low-density amorphous InGaZnO4 (4.75 g/cm³), metal with a share of the trapped electrons at interstitial H (charge -1; with two electrons trapped on metals); LAK on r²SCAN geometries (remark: such values missed their lab check; a learned potential made the glass; some sites may ionize in a larger cell; most sites include a lasting rearrangement of the glass; most sites are probably less stable than at charge +1); size of the quadrupole coupling C_Q of ⁷¹Ga (mean over 5 sites where that is Ga) 21.5 MHz; size of the quadrupole coupling C_Q of ⁷¹Ga (lowest of 5 sites where that is Ga) 18.2 MHz; size of the quadrupole coupling C_Q of ⁷¹Ga (highest of 5 sites where that is Ga) 25.0 MHz; scatter (1σ) of the size of the quadrupole coupling C_Q of ⁷¹Ga (over 5 sites where that is Ga) 3.0 MHz
amorphous multicomponent oxide with In, Ga and Zn cations in a mole ratio of 2:1:1, metal with a share of the trapped electrons at interstitial H (charge -1; with two electrons trapped on metals); LAK on r²SCAN geometries (remark: such values missed their lab check; a learned potential made the glass; some sites may ionize in a larger cell; some sites aren't minima in HSE06; most sites include a lasting rearrangement of the glass; most sites are probably less stable than at charge +1); size of the quadrupole coupling C_Q of ⁷¹Ga (mean over 5 sites where that is Ga) 21.1 MHz; size of the quadrupole coupling C_Q of ⁷¹Ga (lowest of 5 sites where that is Ga) 15.0 MHz; size of the quadrupole coupling C_Q of ⁷¹Ga (highest of 5 sites where that is Ga) 35.8 MHz; scatter (1σ) of the size of the quadrupole coupling C_Q of ⁷¹Ga (over 5 sites where that is Ga) 8.4 MHz
amorphous In-Ga-Zn oxide (In:Ga:Zn = 1:3:2), metal atom (of those within 4 Å) whose 1s level changes most at interstitial H (charge +1); DFT (r2SCAN) (remark: such values missed their lab check; a learned potential made the glass); size of the quadrupole coupling C_Q of ⁷¹Ga (highest of 8 sites where that is Ga) 35.4 MHz; scatter (1σ) of the size of the quadrupole coupling C_Q of ⁷¹Ga (over 8 sites where that is Ga) 9.6 MHz
amorphous GaZnO_x (Ga/Zn = 2/1), nearest metal to an H on metal at interstitial H (charge -1); HSE06 on r²SCAN geometries (remark: such values missed their lab check; a learned potential made the glass; most sites include a lasting rearrangement of the glass; most sites probably have a lower form); size of the quadrupole coupling C_Q of ⁷¹Ga (mean over 4 sites where that is Ga) 15.8 MHz; size of the quadrupole coupling C_Q of ⁷¹Ga (lowest of 4 sites where that is Ga) 10.1 MHz; size of the quadrupole coupling C_Q of ⁷¹Ga (highest of 4 sites where that is Ga) 27.6 MHz; scatter (1σ) of the size of the quadrupole coupling C_Q of ⁷¹Ga (over 4 sites where that is Ga) 8.0 MHz
amorphous InGaO_x (In/Ga = 1/1), nearest metal to an H on metal at an O vacancy holding two H (charge 0); DFT (r2SCAN) (remark: such values missed their lab check; a learned potential made the glass; some sites include a lasting rearrangement of the glass); size of the quadrupole coupling C_Q of ⁷¹Ga (mean over 6 sites where that is Ga) 20.1 MHz; size of the quadrupole coupling C_Q of ⁷¹Ga (lowest of 6 sites where that is Ga) 12.5 MHz; size of the quadrupole coupling C_Q of ⁷¹Ga (highest of 6 sites where that is Ga) 31.2 MHz; scatter (1σ) of the size of the quadrupole coupling C_Q of ⁷¹Ga (over 6 sites where that is Ga) 6.6 MHz
amorphous InGaO_x (In/Ga = 1/2), metal with a share of the trapped electrons at an O vacancy (charge 0); HSE06 on r²SCAN geometries (remark: such values missed their lab check; a learned potential made the glass); size of the quadrupole coupling C_Q of ⁷¹Ga (mean over 9 sites where that is Ga) 19.2 MHz; size of the quadrupole coupling C_Q of ⁷¹Ga (lowest of 9 sites where that is Ga) 9.9 MHz; size of the quadrupole coupling C_Q of ⁷¹Ga (highest of 9 sites where that is Ga) 28.0 MHz; scatter (1σ) of the size of the quadrupole coupling C_Q of ⁷¹Ga (over 9 sites where that is Ga) 5.3 MHz
amorphous InGaO_x (In/Ga = 1/5), nearest metal to an H on metal at an O vacancy holding one H (charge +1); LAK on r²SCAN geometries (remark: such values missed their lab check; a learned potential made the glass; some sites include a lasting rearrangement of the glass); size of the quadrupole coupling C_Q of ⁷¹Ga (mean over 6 sites where that is Ga) 20.1 MHz; size of the quadrupole coupling C_Q of ⁷¹Ga (lowest of 6 sites where that is Ga) 9.5 MHz; size of the quadrupole coupling C_Q of ⁷¹Ga (highest of 6 sites where that is Ga) 36.3 MHz; scatter (1σ) of the size of the quadrupole coupling C_Q of ⁷¹Ga (over 6 sites where that is Ga) 9.0 MHz; size of the quadrupole coupling C_Q of ⁷¹Ga (mean over the 3 sites where it's bonded to 3 O and 1 H) 25.8 MHz; size of the quadrupole coupling C_Q of ⁷¹Ga (mean over the 3 sites where it's bonded to 4 O and 1 H) 14.4 MHz
amorphous multicomponent oxide with In, Ga and Zn cations in a mole ratio of 2:3:1, metal atom (of those within 4 Å) whose 1s level changes most at interstitial H (charge +1); LAK on r²SCAN geometries (remark: such values missed their lab check; a learned potential made the glass); size of the quadrupole coupling C_Q of ⁷¹Ga (mean over 5 sites where that is Ga) 18.3 MHz; size of the quadrupole coupling C_Q of ⁷¹Ga (lowest of 5 sites where that is Ga) 8.3 MHz; size of the quadrupole coupling C_Q of ⁷¹Ga (highest of 5 sites where that is Ga) 25.7 MHz; scatter (1σ) of the size of the quadrupole coupling C_Q of ⁷¹Ga (over 5 sites where that is Ga) 7.5 MHz
amorphous Ga2O3, nearest metal to an H on metal at an O vacancy holding two H (charge 0); HSE06 on r²SCAN geometries (remark: such values missed their lab check; a learned potential made the glass); size of the quadrupole coupling C_Q of ⁷¹Ga (mean over 8 sites where that is Ga) 20.5 MHz; size of the quadrupole coupling C_Q of ⁷¹Ga (lowest of 8 sites where that is Ga) 4.6 MHz; size of the quadrupole coupling C_Q of ⁷¹Ga (highest of 8 sites where that is Ga) 41.2 MHz; scatter (1σ) of the size of the quadrupole coupling C_Q of ⁷¹Ga (over 8 sites where that is Ga) 11.5 MHz